Mo2O3 in R-3c, No. 167 was studied in r2SCAN+U+rVV10, where its modulus of elasticity in shear equals 57 GPa and its modulus of elasticity in tension equals 155 GPa.
Within DFT-r2SCAN, AgCuAl2S4 in I-42m, No. 121 is found to have a modulus of elasticity in shear of 28 GPa and a modulus of elasticity in tension of 76 GPa.
MnSnI4 in C2/m, No. 12 was studied in r2SCAN+U+rVV10, where its modulus of elasticity in shear equals 9 GPa and its modulus of elasticity in tension equals 22 GPa.
Within DFT-r2SCAN, BaOsO3 in Pm-3m is found to have a modulus of elasticity in shear of 100 GPa and a modulus of elasticity in tension of 256 GPa.
Mg4Rh7Ge6 in Im-3m, No. 229 was studied in DFT-r2SCAN, where its modulus of elasticity in shear equals 59 GPa and its modulus of elasticity in tension equals 157 GPa.
Ta2Ni3Ge in P63/mmc, No. 194 was studied in DFT-r2SCAN, where its modulus of elasticity in shear equals 120 GPa and its modulus of elasticity in tension equals 306 GPa.
Within DFT-r2SCAN, CaGe in Cmcm, No. 63 is found to have a modulus of elasticity in shear of 38 GPa and a modulus of elasticity in tension of 91 GPa.
wurtz-kesterite Li2ZnSnSe4 was studied in r2SCAN+rVV10, where its modulus of elasticity in shear equals 16 GPa and its modulus of elasticity in tension equals 42 GPa.
Within DFT-PBEsol, Nd3B2N4 in Immm, No. 71 is found to have a modulus of elasticity in shear of 96 GPa and a modulus of elasticity in tension of 240 GPa.
Ti3AsN in Cmcm, No. 63 was studied in DFT-r2SCAN, where its modulus of elasticity in shear equals 103 GPa and its modulus of elasticity in tension equals 262 GPa.
Mn7SbO8(AsO4) in Imma was studied in r2SCAN+U, where its modulus of elasticity in shear equals 48 GPa and its modulus of elasticity in tension equals 129 GPa.
Within DFT-r2SCAN, NaCaLaRuO6 in Pc, No. 7 is found to have a modulus of elasticity in shear of 48 GPa and a modulus of elasticity in tension of 124 GPa.
hexagonal LiMnBO3 was studied in r2SCAN+U, where its modulus of elasticity in shear equals 33 GPa and its modulus of elasticity in tension equals 89 GPa.
Within r2SCAN+U+rVV10, trirutile Al2TeO6 is found to have a modulus of elasticity in shear of 148 GPa and a modulus of elasticity in tension of 366 GPa.
Within DFT-r2SCAN, ScIn in P4/mmm is found to have a modulus of elasticity in shear of 39 GPa and a modulus of elasticity in tension of 100 GPa.
Within DFT-r2SCAN, Nb2VC2 in C2/m, No. 12 is found to have a modulus of elasticity in shear of 132 GPa and a modulus of elasticity in tension of 334 GPa.
TiCo2B4 in Immm, No. 71 was studied in DFT-r2SCAN, where its modulus of elasticity in shear equals 204 GPa and its modulus of elasticity in tension equals 495 GPa.
ZrAl31Bi16Sb16 in C2 was studied in r2SCAN+rVV10, where its modulus of elasticity in shear equals 23 GPa and its modulus of elasticity in tension equals 59 GPa.
TlSmTe2 in R-3m was studied in r2SCAN+rVV10, where its modulus of elasticity in shear equals 21 GPa and its modulus of elasticity in tension equals 53 GPa.
Ca2PdSi in P21/m, No. 11 was studied in DFT-r2SCAN, where its modulus of elasticity in shear equals 20 GPa and its modulus of elasticity in tension equals 52 GPa.
Within DFT-r2SCAN, pyrochlore In2Ir2O7 is found to have a modulus of elasticity in shear of 89 GPa and a modulus of elasticity in tension of 234 GPa.
Within r2SCAN+rVV10, KTlGeTe5 in I4/mcm is found to have a modulus of elasticity in shear of 13 GPa and a modulus of elasticity in tension of 33 GPa.
LaPd2Ga3 in P6/mmm, No. 191 was studied in DFT-r2SCAN, where its modulus of elasticity in shear equals 50 GPa and its modulus of elasticity in tension equals 131 GPa.
Within DFT-r2SCAN, Ti3MoB4 in Amm2 is found to have a modulus of elasticity in shear of 205 GPa and a modulus of elasticity in tension of 480 GPa.